formula & symmetry & system & method & computed band gap [eV] & experimental value \\
\hline
PbSnTe$_2$ & - & (110) film, ~10 Å slab cut parallel to {100} of the cubic parent structure, with Pt occupying the outermost Sn sites & r²SCAN+rVV10 & 0.0 & - \\
trigonal SrCdAl$_2$Sb & P3m1, no. 156 & - & PBE+rVV10L & 0.0 & - \\
rock-salt ZnO & Fm-3m & (001) surface, 10.8 Å film & HSE06@PBE & 2.4 & bulk ZnO (P63mc): band gap 3.2 eV (300 K) \\
monoclinic Ag$_2$ZnSnO$_4$ & C2/m, no. 12 & - & HSE06 & 1.5 & - \\
orthorhombic ScAlN$_2$ & Pna2$_1$, no. 33 & (010) face, film 6.8 angstroms in thickness & HSE06 & 3.5 & - \\
scotlandite (PbSO$_3$) & - & (010) face, film 8.0 angstroms in thickness & PBE & 2.6 & - \\
monoclinic AlIn$_3$PAs$_3$ & Pm, no. 6 & - & LDA & 0.0 & - \\
zinc-blende SiGe & F-43m & - & PBEsol & 0.5 & Si0.5Ge0.5 (alloy, amorphous): optical gap 1.45 eV (film, hydrogenated a-Si,Ge:H, about 50 at.% Ge, glow discharge, Tauc plot) \\
GaN & - & (10$\bar{1}$0) face, film 5.6 angstroms in thickness & HSE06@PBE & 3.0 & bulk GaN (wurtzite, P63mc): band gap 3.45 eV (298 K) \\
Si$_3$H & - & sheet, H → Br in the outermost H layer & TPSS & 0.7 & - \\
matlockite-type BaFI & P4/nmm, no. 129 & (100) face, film 11.5 angstroms in thickness & HSE06@PBE & 4.5 & - \\
diamond (C) & - & (111) face, H-capped slab of thickness 10.3 Å & PBEsol & 2.8 & bulk C (diamond, Fd-3m): band gap 5.4 eV (298 K) \\